DFT results

According to r2SCAN, with independent particles, tetragonal Ta9Nb4O10 in P4/mmm, no. 123 has a k_film(193 nm) of 2.01, a film refractive index at 193 nm of 1.69 and a film thickness required to reach an optical density of 3 at 193 nm of 53 nm.

At the r2SCAN with the gap of HSE06, with independent particles level, trigonal LiGaN in P-3m1, no. 164 shows a k_film(193 nm) of 1.50 and a film refractive index at 193 nm of 2.90.

At the r2SCAN with the gap of HSE06, with independent particles level, tetragonal GaHfNbO6 in I-4, no. 82 shows a k_film(193 nm) of 1.14 and a film refractive index at 193 nm of 2.27.

According to r2SCAN with the gap of HSE06, with independent particles, cubic PdF2 in Pa-3, no. 205 has a k_film(193 nm) of 0.08 and a film refractive index at 193 nm of 1.84.

At the r2SCAN with the gap of HSE06, with independent particles level, monoclinic Y7ScO12 in C2/c, no. 15 shows a k_film(193 nm) of 0.23 and a film refractive index at 193 nm of 2.59.

At the r2SCAN+rVV10, with independent particles level, trigonal HfRuIr2Ga2 in P-3m1, no. 164 shows a k_film(193 nm) of 2.50, a film refractive index at 193 nm of 2.22 and a film thickness required to reach an optical density of 3 at 193 nm of 41 nm.

According to r2SCAN with the gap of HSE06, with independent particles, Pb2LuTaO6 in R3 has a k_film(193 nm) of 1.62 and a film refractive index at 193 nm of 2.67.

According to r2SCAN+rVV10, with independent particles, HgIn4Te3 in P2/c has a k_film(193 nm) of 1.76 and a film refractive index at 193 nm of 0.92.

According to r2SCAN with the gap of HSE06, with independent particles, Ba4SrTiNb2O12 in R-3m has a k_film(193 nm) of 1.11 and a film refractive index at 193 nm of 2.22.

At the r2SCAN with the gap of HSE06, with independent particles level, hexagonal perovskite Ba5Ta4O15 shows a k_film(193 nm) of 0.64 and a film refractive index at 193 nm of 2.65.

At the r2SCAN+rVV10 with the gap of HSE06, with independent particles level, monoclinic Na3Se4 in C2, no. 5 shows a k_film(193 nm) of 1.08 and a film refractive index at 193 nm of 2.13.

At the r2SCAN, with independent particles level, TaIr3B4 in P63/m shows a k_film(193 nm) of 2.09, a film refractive index at 193 nm of 2.27 and a film thickness required to reach an optical density of 3 at 193 nm of 50 nm.

At the r2SCAN with the gap of HSE06, with independent particles level, rhombohedral HfGeBr6 in R3, no. 146 shows a k_film(193 nm) of 1.36 and a film refractive index at 193 nm of 2.01.

According to r2SCAN, with independent particles, Mn2Ni8Ga3Al2Si in R3m has a k_film(193 nm) of 2.13, a film refractive index at 193 nm of 2.05 and a film thickness required to reach an optical density of 3 at 193 nm of 49 nm.

At the r2SCAN with the gap of HSE06, with independent particles level, orthorhombic HfGeS3 in Pnma, no. 62 shows a k_film(193 nm) of 1.78 and a film refractive index at 193 nm of 2.47.

According to r2SCAN+rVV10, with independent particles, tetragonal Nb5AlSb2 in I4/mcm, no. 140 has a k_film(193 nm) of 2.05, a film refractive index at 193 nm of 2.23 and a film thickness required to reach an optical density of 3 at 193 nm of 51 nm.

At the r2SCAN+rVV10 with the gap of HSE06, with independent particles level, rhombohedral GeSb2Se4 in R3m, no. 160 shows a k_film(193 nm) of 1.66 and a film refractive index at 193 nm of 1.19.

According to r2SCAN, with independent particles, orthorhombic Y3Ge5 has a k_film(193 nm) of 2.43, a film refractive index at 193 nm of 1.30 and a film thickness required to reach an optical density of 3 at 193 nm of 45 nm.